Compound	Space group	Case	Theory	V/N [Å³ per atom]
InAl7N8	P3m1	-2% biaxial strain in the (10-10) plane	PBEsol	11